Calculated properties

Ba2AgAuBi2 (P-6m2)
functional: r²SCAN+rVV10
real relative permittivity (n² − k²) at 633 nm: 15
imaginary part of the dielectric constant at a wavelength of 633 nm: 25

silver arsenide (Pm-3m)
functional: r2SCAN meta-GGA
calculated Eg: 0.00 eV

La2ScMgO (P4/mmm)
functional: r2SCAN meta-GGA
remark: metallic, and in good metals electrons carry most of the heat
B/G: 1.64
longitudinal elastic wave velocity (vl): 4.56 km s⁻¹
S-wave velocity VS: 2.64 km s⁻¹
average elastic wave velocity vm: 2.93 km s⁻¹
θ_Debye: 301 K
κph,min: 0.65 W/m-K

Sr2NiPtZn6 (Fm-3m)
functional: r2SCAN meta-GGA
electronic density of states N(EF) with SO coupling: 0.31 per eV per atom

KLuSiS4 (P21)
functional: r2SCAN meta-GGA
⟨q_Bader⟩(K): 0.86 e
⟨q_Bader⟩(Lu): 2.03 e
⟨q_Bader⟩(Si): 2.72 e
⟨q_Bader⟩(S): -1.40 e

Y2NiZn2 (C2/m)
functional: r2SCAN meta-GGA
width of the photon-energy range with hyperbolic dispersion: 0.00 eV
average interband contribution to Im(ε) in the 800–2500 nm range: 42

FeCu3 (P4/mmm)
functional: r2SCAN meta-GGA
L*: 85
CIE a*: -4
CIELAB b* (+ yellow, − blue): 7
C* (CIELAB color): 8

Fr5AgPoO2 (P4/mmm)
functional: r²SCAN+rVV10
electron occupation of the 4d subshell per silver atom: 9.6
barycentre of the filled part of the Ag 4d band referenced to the valence band edge Ev: -3.79 eV
electron occupation of the 6p subshell per polonium atom: 5.2
barycentre of the filled part of the Po 6p band referenced to the valence band edge Ev: -1.06 eV
electron occupation of the 2p subshell per oxygen atom: 5.3
barycentre of the filled part of the O 2p band referenced to the valence band edge Ev: -1.38 eV

CoNi15Al4 (P4/mmm)
functional: r2SCAN meta-GGA
⟨q_Bader⟩(Co): 0.25 e
⟨q_Bader⟩(Ni): -0.56 e
⟨q_Bader⟩(Al): 2.05 e

orthorhombic KGdF4
functional: r2SCAN meta-GGA
hole effective mass along the a axis: 30 m_e
b-axis hole mass mh,b: 30 m_e
hole mass parallel to the c-axis: 38 m_e

TiPd15Sn4 (P4/mmm)
functional: r2SCAN meta-GGA
density of states at the Fermi level: 0.20 per eV per atom

AcFe2PaO8 (I-4m2)
functional: r²SCAN+U shifted to the HSE06 gap
refractive index at 589 nm (E ⊥ c): 2.47
refractive index n in the crystallographic c direction at λ = 589 nm: 2.72